Formula; Case; Method; Remark; Local magnetic moment on the Mn solute [μB]
Mn at the (10-12)[1-210] symmetric tilt grain boundary in hcp Ru; substituting for Ru, 2.92 solute atoms per nm²; DFT-LDA; the functionals differ on the solute's moment; 0.00
Mn at the Σ11 (113)[1-10] STGB in fcc Ir; substituted for Ir, areal solute concentration 2.72 atoms/nm²; DFT (PBEsol); -; 2.66
Mn substituting for Ru at the Σ3 (111)[1-10] symmetric tilt grain boundary in CsCl-type RuAl; 6.49 solute atoms per nm²; DFT (PBEsol); -; 2.62
substitutional Mn on Al sites at the θ-CuAl2 (101)[010] symmetric tilt boundary; solute coverage 1.08 atoms/nm²; DFT (PBEsol); a lower structure of the clean boundary exists; 3.43
Mn at the Σ9 symmetric tilt GB in fcc Cu with boundary plane (114) and tilt axis [1-10]; substituted for Cu, areal solute concentration 3.69 atoms/nm²; DFT-LDA; a lower structure may exist; 3.36
Mn substituting for Ti at the (011) twin boundary in C54 TiSi2; 0.88 solute atoms per nm², with a the shortest axis and c the longest; DFT-LDA; "the solute's site lies off the boundary plane; the functionals differ on the solute's moment"; 0.00
Mn at the Σ5 (310)[001] symmetric tilt grain boundary in fcc Rh; substituting for Rh, 4.38 solute atoms per nm²; DFT-LDA; the solute changed the boundary's structure; 3.61
Mn substituting for Ni at the (110) twin boundary in MnP-type NiSi; 2.94 solute atoms per nm²; DFT (PBEsol); the functionals differ on the solute's moment; 1.01
fluorite CoSi2 Σ11 (113)[1-10] STGB containing Mn substituted for Co; solute coverage 1.07 atoms/nm²; r2SCAN meta-GGA; the functionals differ on the solute's moment; 1.79
Mn at the Σ3 [1-10] symmetric tilt grain boundary with (111) boundary plane in bcc Mo; substituted for Mo, areal solute concentration 2.91 atoms/nm²; r2SCAN meta-GGA; the functionals differ on the solute's moment; 2.15
Mn_Mo at the (112)[1-10] STGB in C11b MoSi2; solute coverage 2.44 atoms/nm²; DFT (PBEsol); the functionals differ on the solute's moment; 0.63
Mn on the Ni site at the Σ3 (111)[1-10] symmetric tilt grain boundary of CsCl-type NiAl; solute coverage 1.76 atoms/nm²; DFT (PBEsol); -; 2.23